Formula	Space group	System	Method	Remark	Mean atomic volume [Å3/atom]
triclinic HgHBr	P1, No. 1	-	r2SCAN+D3(BJ)	doubtful	25.7
cubic MnGa	P213, No. 198	at a pressure of 5 GPa	SOGGA	-	12.4